Computed values

compound & space group & system & theory & remark & result \\
\hline
monoclinic hafnia & P2$_1$/c & zirconium at the hafnium position (ZrHf), net spin 0 μB at charge 0 and 1 μB at charge -1 & HISS & the host also self-traps holes; such values missed their lab check & emission width at 0 K (hole capture at charge -1) 0.57 eV \\
β-Si3N4 & P63/m & interstitial Ir, net spin 1 μB at charge -2 and 0 μB at charge -3, in a metastable form at charge -3 & HISS & one charge is never the lowest (negative U); such values missed their lab check & emission width at 0 K (hole capture at charge -3) 0.56 eV \\
wurtzite gallium nitride & - & vacancy-calcium pair (VN–CaGa), net spin 1 μB at charge +1 and 0 μB at charge 0 & DD-r2SCAN & such values missed their lab check & emission width at 0 K (electron capture at charge +1) 0.41 eV \\
diamond cubic silicon & Fd$\bar{3}$m & hydrogen-antimony pair (H$_\text{i}$–Sb$_\text{Si}$), net spin 0 μB at charge +2 and 1 μB at charge +1 & HISS & one charge is never the lowest (negative U); the pair isn't bound at some charges; such values missed their lab check & emission width at 0 K (electron capture at charge +2) 0.11 eV; emission width at 0 K (hole capture at charge +1) 0.11 eV \\